Calculated properties

Calculations on interstitial Mo in ZrSiO4 (I41/amd) with DD-RSH-CAM yield a distance from the Mo atom to its nearest neighbour, O (charge +6) of 1.69 Å, a distance from the Mo atom to its nearest neighbour, O (charge +5) of 1.70 Å, a distance from the Mo atom to its nearest neighbour, O (charge +4) of 1.81 Å, a distance from the Mo atom to its nearest neighbour, O (charge +3) of 2.01 Å, a distance from the Mo atom to its nearest neighbour, O (charge +2) of 2.07 Å and a distance from the Mo atom to its nearest neighbour, O (charge +1) of 2.12 Å.